one Ne atom on free-standing monolayer 1H-WS2 with two S vacancies, one in each face and as close as they can be, in its physisorption well by r2SCAN+rVV10 => net spin magnetic moment μ$_s$ 0.00 μB
C dangling bond (backed by three Si, a C adatom over a second-layer C) with added H near the interface of SiO2 on the polar faces of 4H-SiC (model 2), 0.4 Å into the a-SiO$_2$ from interface 1, (0001) Si face of 4H-SiC in contact with SiO$_2$ by HSE06 (remark: one site in one model; the defect moves or rebonds away from this site) => net spin magnetic moment in charge state +2 0.00 μB
Hf adatom on free-standing monolayer 2H-MoTe$_2$ by HSE06 (remark: the same atoms are lower as another defect; the spin is unsure; may be a broken-symmetry spin state; such sites, shapes and spins missed their lab check) => net spin polarization N_↑ − N_↓ in the -1 charge state 5 μB
interstitial H near the interface of orthorhombic Hf0.5Zr0.5O2(100) on amorphous SiO2, 4.0 Å into the orthorhombic Hf0.5Zr0.5O2 from interface 2, bonded to 1 O at charge +1, bonded to 2 Hf + 1 Zr at charge -1 by HSE06 (remark: one site in one model) => net spin magnetic moment in charge state +1 0.00 μB, minimum bond length at the H atom (H–O bond), charge state +1 0.966 Å, partial charge of the hydrogen atom from intrinsic atomic orbitals, charge state +1 0.36 e
interstitial H near the interface of amorphous Al2O3 on β-Ga2O3(-201), 4.0 Å into the β-Ga2O3 from interface 2, bonded to 1 O at charge +1, bonded to 2 Ga at charge -1 by HSE06 (remark: one site in one model) => net spin magnetic moment in charge state -1 0.00 μB, minimum bond length at the H atom (H–Ga bond), charge state -1 1.679 Å, partial charge of the hydrogen atom from intrinsic atomic orbitals, charge state -1 -0.16 e
Si dangling bond backed by two Si and one Ge near the interface of the HfO$_2$/SiO$_2$ stack on Si$_{0.5}$Ge$_{0.5}$(001) strained to Si, 0.6 Å into the Si$_{0.5}$Ge$_{0.5}$ from interface 1, its upper (001) face against SiO$_2$ by HSE06 (remark: one site in one model) => net spin magnetic moment in charge state +1 0.00 μB, minimum bond length at the Si atom (Si–Ge bond), charge state +1 2.336 Å, partial charge of the silicon atom from intrinsic atomic orbitals, charge state +1 0.12 e
isolated Mo atom dissolved in a-SiOₓ of composition x = 1.5, total charge 0, sample mean over the set of cells by r²SCAN (remark: the glass is a bond-switching model; an electronic state is unsure) => N↑ − N↓ at the saddle point of migration 1 μB, shortest interatomic distance to Mo at the migration transition state 1.93 Å, transition-state strain energy of the glass matrix for migration 5.76 eV
O_i near the a-HfO$_2$/a-InGaZn$_4$O$_7$ interface, z = 4.3 Å into a-HfO$_2$ (z = 0 at interface 1), bonding neighbors: q = +2, 2 Hf + 1 O, and q = -2, 3 Hf by HSE06 (remark: one site in one model) => net spin magnetic moment in charge state -1 1 μB, minimum bond length at the O atom (O–Hf bond), charge state -1 2.019 Å, partial charge of the oxygen atom from intrinsic atomic orbitals, charge state -1 -0.74 e, Hirshfeld spin moment of the O atom carrying the most spin, charge state -1 0.73 μB
V_O + 2 F near the amorphous SiO$_2$/amorphous InGaZnO$_4$ interface, model 2, a-SiO$_2$ side of interface 2, d = 1.8 Å by HSE06 (remark: one site in one model) => net spin magnetic moment in charge state 0 0.00 μB
V_O with added S near the a-Al$_2$O$_3$/a-In$_3$GaZn$_2$O$_8$ interface, a-In$_3$GaZn$_2$O$_8$ side of interface 1, d = 0.4 Å by HSE06 (remark: one site in one model; the passivant doesn't stay bonded at the defect) => net spin magnetic moment in charge state +3 1 μB, minimum bond length at the S atom (S–O bond), charge state +3 1.622 Å, partial charge of the sulfur atom from intrinsic atomic orbitals, charge state +3 0.40 e, Hirshfeld spin moment of the S atom carrying the most spin, charge state +3 0.65 μB
O vacancy near the SiO$_2$/strained-Si$_{0.75}$Ge$_{0.25}$(001) interface, strain set by Si, 2-coordinated site (all Si) in amorphous SiO$_2$, 0.7 Å away from interface 2 by HSE06 (remark: one site in one model) => net spin magnetic moment in charge state +1 1 μB, nearest Si–Si spacing across the vacancy for q = +1 4.29 Å, Hirshfeld spin moment of the Si atom carrying the most spin, charge state +1 0.57 μB
near-interface O vacancy in HfO$_2$/Si(001), 2.6 Å inside the a-HfO$_2$ layer, measured from interface 2 at the lower Si (001) face, site with 3 Hf neighbours by HSE06 (remark: one site in one model) => net spin magnetic moment in charge state +2 0.00 μB, nearest Hf–Hf spacing across the vacancy for q = +2 3.51 Å
missing O atom near the interface of a SiO$_2$ film on GaN(1$\bar{1}$00), 2-coordinated site (all Si) in amorphous SiO$_2$, 5.4 Å away from interface 2 by HSE06 (remark: one site in one model) => net spin magnetic moment in charge state +2 0.00 μB, nearest Si–Si spacing across the vacancy for q = +2 4.59 Å
Bi adatom defect in free-standing monolayer GaS by HSE06 (remark: such sites, shapes and spins missed their lab check) => net spin polarization N_↑ − N_↓ in the +2 charge state 1 μB, Bi–S bond length to the nearest neighbor (q = +2) 2.62 Å, height of the Bi atom above the outermost atomic plane (q = +2) 1.92 Å, atomic charge of Bi by Bader partitioning, total charge +2 1.07 e, net spin polarization N_↑ − N_↓ in the +1 charge state 2 μB, Bi–S bond length to the nearest neighbor (q = +1) 2.60 Å
one Ge adatom on unsupported puckered single-layer GeSe by HSE06 (remark: the same atoms are lower as another defect; such sites, shapes and spins missed their lab check) => net spin polarization N_↑ − N_↓ in the +2 charge state 0.0 μB, net spin polarization N_↑ − N_↓ in the +1 charge state 1 μB, net spin polarization N_↑ − N_↓ in the 0 charge state 0.0 μB, net spin polarization N_↑ − N_↓ in the -1 charge state 1 μB, net spin polarization N_↑ − N_↓ in the -2 charge state 0.0 μB
a Ga dangling bond (backed by three N) near the interface of Al2SiO5 on GaN(0001), 0.8 Å into the GaN from interface 1, the Ga face, (0001), of GaN against Al2SiO5 by HSE06 (remark: one site in one model) => net spin magnetic moment in charge state +1 0.00 μB, minimum bond length at the Ga atom (Ga–N bond), charge state +1 1.87 Å, partial charge of the gallium atom from intrinsic atomic orbitals, charge state +1 0.95 e